Me-amd adlayer on the Al-terminated (101̄1) surface of Ni₂Al₃, 1.93 nm² cell, Me-amd: N,N'-dimethylacetamidinate
functional: RPBE//rev-vdW-DF2
remark: not checked against measurements
mean formation energy per adsorbate (0.5 per nm², against CH4(g), NH3(g) and H2(g)): 3.57 eV
mean formation energy per adsorbate (1.0 per nm², against CH4(g), NH3(g) and H2(g)): 3.60 eV
mean formation energy per adsorbate (1.6 per nm², against CH4(g), NH3(g) and H2(g)): 3.64 eV
mean formation energy per adsorbate (2.1 per nm², against CH4(g), NH3(g) and H2(g)): 3.68 eV
mean formation energy per adsorbate (2.6 per nm², against CH4(g), NH3(g) and H2(g)): 3.96 eV
mean formation energy per adsorbate (3.1 per nm², against CH4(g), NH3(g) and H2(g)): 4.19 eV

an adlayer of NH2 on Al/Cu-terminated η2-CuAl(001) (axes b < c < a), 1.23 nm² cell
functional: optB88-vdW//rev-vdW-DF2
remark: not checked against measurements; the surface itself rearranges
mean formation energy per adsorbate (4.1 per nm², against NH3(g) and H2(g)): -1.09 eV
mean formation energy per adsorbate (5.7 per nm², against NH3(g) and H2(g)): -1.02 eV
mean formation energy per adsorbate (8.1 per nm², against NH3(g) and H2(g)): -0.92 eV

layer of N adatoms on the (100) surface of Rh, 1.16 nm² cell
functional: rev-vdW-DF2
mean formation energy per adsorbate (0.9 per nm², against N2(g)): -0.59 eV
mean formation energy per adsorbate (3.4 per nm², against N2(g)): -0.59 eV
mean formation energy per adsorbate (5.2 per nm², against N2(g)): -0.55 eV
mean formation energy per adsorbate (6.9 per nm², against N2(g)): -0.55 eV
mean formation energy per adsorbate (7.7 per nm², against N2(g)): -0.38 eV

an adlayer of MoCp on Si-terminated Mo5Si3(110), 1.01 nm² cell
functional: optB88-vdW//rev-vdW-DF2
remark: not checked against measurements; at best metastable in rev-vdW-DF2; a forced packing, past saturation; the program warned about an electronic state
mean formation energy per adsorbate (6.0 per nm², against Mo(s), CH4(g) and H2(g)): 6.38 eV

N(CH₃)₂ overlayer on the Al/Cu-terminated θ-CuAl₂(101) surface, 1.41 nm² cell
functional: r2SCAN+rVV10//rev-vdW-DF2
remark: not checked against measurements
mean formation energy per adsorbate (0.7 per nm², against CH4(g), NH3(g) and H2(g)): 0.84 eV
mean formation energy per adsorbate (1.4 per nm², against CH4(g), NH3(g) and H2(g)): 0.85 eV
mean formation energy per adsorbate (2.1 per nm², against CH4(g), NH3(g) and H2(g)): 0.92 eV
mean formation energy per adsorbate (2.8 per nm², against CH4(g), NH3(g) and H2(g)): 0.95 eV
mean formation energy per adsorbate (3.6 per nm², against CH4(g), NH3(g) and H2(g)): 1.06 eV
mean formation energy per adsorbate (4.3 per nm², against CH4(g), NH3(g) and H2(g)): 1.13 eV

atomic N adlayer on Si/Ti-terminated Ti₅Si₃(0001), 1.44 nm² cell
functional: optB88-vdW//rev-vdW-DF2
remark: not checked against measurements; the surface itself rearranges; a forced packing, past saturation; the program warned about an electronic state
mean formation energy per adsorbate (20.1 per nm², against N2(g)): -1.46 eV

iridium (100) surface with adsorbed SiF, 1.19 nm² cell
functional: rev-vdW-DF2
mean formation energy per adsorbate (0.8 per nm², against HF(g), SiH4(g) and H2(g)): -4.16 eV
mean formation energy per adsorbate (5.0 per nm², against HF(g), SiH4(g) and H2(g)): -4.26 eV
mean formation energy per adsorbate (7.6 per nm², against HF(g), SiH4(g) and H2(g)): -4.11 eV
mean formation energy per adsorbate (8.4 per nm², against HF(g), SiH4(g) and H2(g)): -3.95 eV
mean formation energy per adsorbate (10.1 per nm², against HF(g), SiH4(g) and H2(g)): -3.68 eV
mean formation energy per adsorbate (10.9 per nm², against HF(g), SiH4(g) and H2(g)): -3.48 eV

atomic F adlayer on Al/Ru-terminated RuAl(110), 1.01 nm² cell
functional: RPBE//rev-vdW-DF2
remark: not checked against measurements
mean formation energy per adsorbate (1.0 per nm², against F2(g)): -3.20 eV
mean formation energy per adsorbate (3.9 per nm², against F2(g)): -3.24 eV
mean formation energy per adsorbate (5.9 per nm², against F2(g)): -3.26 eV
mean formation energy per adsorbate (7.9 per nm², against F2(g)): -3.22 eV
mean formation energy per adsorbate (9.9 per nm², against F2(g)): -3.18 eV